Computed values

compound  system  method  remark  result
orthorhombic Hf0.5Zr0.5O2(100) on amorphous SiO2  added Al atom (bonded to 4 O at 1.83 to 1.96 Å and 1 Si at 2.53 Å; 1.5 Å into the orthorhombic Hf0.5Zr0.5O2 from the interface) at an O vacancy with 2 Al in place of Hf and Zr beside it (charge -2; 1.0 Å into the orthorhombic Hf0.5Zr0.5O2 from the interface) in a stack  HSE06 ΔSCF  atoms' shifts narrowly missed their lab check; one small model of the interface; the alloy is an ordered stand-in  core-level Al 2p binding energy (from the valence band maximum of orthorhombic Hf0.5Zr0.5O2, calibrated to one measured line) 70.65 eV
amorphous Al2O3 between W(110) electrodes with 6.2 more O per nm²  Al atom (bonded to 3 O at 1.73 to 1.78 Å and 1 N at 1.84 Å; bonded to the added N; 3.0 Å into the amorphous Al2O3 from the electrode's outer plane) at N on O's site (1.2 Å outside the electrode's outer plane) in a stack  PBEsol ΔSCF on r²SCAN geometries  atoms' shifts narrowly missed their lab check; one small model of the interface; the stack has a lower, rebuilt form; the oxide's binding energies are probably too high  Fermi-level-referenced Al 2p binding energy (calibrated with one measured line) 74.35 eV
HfO₂ (amorphous) contacted on both sides by Ti₃AlC(001)  Al atom (bonded to 1 H at 1.78 Å, 1 O at 1.97 Å and 4 Ti at 2.74 to 2.88 Å; bonded to the added H; in the electrode's outer plane) at interstitial H (0.9 Å outside the electrode's outer plane) in a stack  LAK ΔSCF on r²SCAN geometries  atoms' shifts narrowly missed their lab check; one small model of the interface; the stack's own moments are left out  Fermi-level-referenced Al 2p binding energy (calibrated with one measured line) 72.83 eV